DFT results

r2SCAN on r2SCAN+rVV10 geometries gives a C atom (bonded to 3 H and C; 1.9 Å above the adsorbate-free surface's top heavy atom) of intact adsorbed AlEt3 on bare m-HfO2(001) surface (at a coverage of 0.95/nm²) (remark: the surface is metastable, as it has a lower form; at best metastable, as a reacted form is lower) a ground-state Bader charge of C of 0.07 e, a Bader charge of C with the core hole (hole charge included) of -1.04 e and a Bader electrons gained by the adsorbate upon core-hole creation (overestimates the charge transfer) of 0.13.